Computed values

| formula | space group | system | method | remark | result |
|---|---|---|---|---|---|
| the gas-phase dissociation B2Cl4 → BCl2 + BCl2 | - | parent molecule: diboron tetrachloride | PBE0-D3(BJ)//ωB97X-D3(BJ) | not checked against measurements | D_0 4.17 eV |
| AlN(10-10) surface with every topmost Al capped by one NH2 and every topmost N by one H | - | surface N atom (bonded to 2 H and Al, and to Al of the adsorbate; donating 2 H bonds to N; level with the adsorbate-free surface's top heavy atom) beside the adsorbed product of the step N-AlMe2* + NH3 → N-AlMe(NH2)* + CH4 (earlier: AlMe3 monomer binds at N-H and loses Me as CH4), coverage 1.08 per nm² | HSE06 ΔSCF on r2SCAN+rVV10 geometries | its lab check passed, but had no case like this; the product may have lower forms | EB(N 1s) (adsorbate-free surface E_vac = 0, calibrated to one experimental line) 402.73 eV; N 1s binding energy shift relative to the substrate peak 1.79 eV |
| N2O precursor or reactant on an unpassivated β-Ga2O3(010) surface | - | coverage 0.73 per nm², intact | r2SCAN+rVV10 | the surface is metastable, as it has a lower form | Ead (negative values indicate attraction to the surface) -0.70 eV |
| formation of the [TaO(H3SiO4)(OH)3(H2O)]⁻ anion by H⁺ release from aqueous [Ta(H3SiO4)(OH)4(H2O)] | - | ligand, in any protonation state: silicate | LC-ωPBE-D3(BJ)/SMD//B3LYP-D4 with no outer waters and a literature proton hydration energy | the same calculation in ωB97M-V/SMD missed its lab check; the method's mean absolute error on like measurements is 4.1 log units | pK_a at 25 °C 7.6 |
| a-InGaZnO (In:Ga:Zn = 2:1:1) | - | O atom (bonded to 2 In, 1 Ga and 1 Zn; 2.97 Å from the defect) at an O vacancy holding one H (charge -1; as H on metal; the missing O was bonded to 3 In and 1 Zn; nearest metals Ga at 1.6 Å, In at 1.7 Å, In at 2.4 Å, Zn at 3.0 Å and In at 3.6 Å) | HSE06 on r2SCAN geometries | such values missed their lab check; a learned potential made the glass; metals trap two of the electrons, and in HSE06 such forms are almost never as stable as charge +1; the sign means little, as η is near 1 | ¹⁷O C_Q -1.77 MHz |
| amorphous Ga-Zn oxide (Ga:Zn = 1:2) | - | O atom (bonded to 2 Ga and 2 Zn at 1.84 to 2.42 Å), defect-free, quenched sample 1 | HSE06 on r2SCAN geometries | such values missed their lab check; a learned potential made the glass | ¹⁷O C_Q 4.71 MHz |
| wurtzite GaN | P63mc | B on Ga's site next to interstitial N, charge 0, spin 1/2, about Cs symmetry, nucleus: Ga with 4 N at 1.92 to 1.94 Å, 2.97 Å from the atom with the most spin | PBEsol on HSE06 geometries | the isotropic part lacks core polarization | ⁶⁹Ga isotropic hyperfine coupling -36.3 MHz; ⁶⁹Ga anisotropic hyperfine parameter b (A∥ = a + 2b) -0.98 MHz |
| gas-phase reaction IrF2 → IrF + F | - | - | a collision-limit estimate on ωB97M(2)//PBE0-D3(BJ) | not checked against measurements; spin-orbit coupling is treated only roughly | upper-bound log10 k(p→∞) at 200 °C, with k in s⁻¹ -37.8; upper-bound log10 k(p→∞) at 300 °C, with k in s⁻¹ -28.3; upper-bound log10 k(p→∞) at 400 °C, with k in s⁻¹ -21.6 |
| a-InGaZnO (In:Ga:Zn = 3:1:1) | - | H on metal at an O vacancy holding one H (charge +1) | HSE06 on r2SCAN geometries | such values missed their lab check, which had only other elements; a learned potential made the glass; some sites include a lasting rearrangement of the glass | ²H nuclear quadrupole coupling constant C_Q (mean absolute value, 12 sites) 0.054 MHz; smallest absolute ²H quadrupole coupling constant C_Q among 12 sites 0.017 MHz; highest absolute value of C_Q(²H) across 12 sites 0.084 MHz; 1σ spread in the magnitude of C_Q(²H) across 12 sites 0.018 MHz; size of the quadrupole coupling C_Q of ²H (mean over the 3 sites where it's bonded to 2 In) 0.064 MHz; size of the quadrupole coupling C_Q of ²H (mean over the 4 sites where it's bonded to 1 In and 1 Ga) 0.054 MHz |
| SiFN(CH3)2 dissociation into N(CH3)2 and SiF on the Ni-terminated (100) surface of δ-Ni2Si (lattice axes b < a < c) | - | - | optB88-vdW//rev-vdW-DF2 | not checked against measurements | ΔE of reaction with adsorbates at infinite separation 0.45 eV |
| diamond (carbon) | - | I(C) center, charge +1 | HSE06 | from a small supercell, whose images affect the defect strongly; the force constants are rough | on-site force constant of I along the softest direction 43.0 eV/Å²; middle eigenvalue of the on-site force-constant matrix of I 56.4 eV/Å²; maximum principal value of the onsite force-constant tensor Φii of the iodine atom 56.4 eV/Å² |
| α-quartz SiO2(0001) surface with 9.7 geminal OH groups per nm² | - | etch step (*O)Si(OH)3 + HF(g) → *OH + SiF(OH)3(g) (HF breaking the last Si-O back bond; once the site has reacted with 1 H2O), 1.44 nm² cell | rev-vdW-DF2//r2SCAN+rVV10 | r2SCAN+rVV10 missed its lab check on barriers | E(TS) − E(adsorbed reactants) 1.09 eV; transition-state energy minus the sum of the isolated reactant energies 0.80 eV; ΔE‡_rev (adsorbed products → TS) 1.59 eV; largest forward energy span between any two states of the reaction profile, including desorption 1.16 eV |